Na2O(110) with an Y4C5(010) overlayer by r²SCAN+rVV10 (remark: this method failed a lab check: work of separation) -> ideal work of separation 1.55 J/m2
AlInP2(100) [zincblende (110)] with a Cu2ZnGeTe4(100) overlayer by r²SCAN+rVV10 -> ideal work of separation 0.895 J/m2, minimum distance across the interface d_min 2.23 Å, interfacial dipole 0.372 eV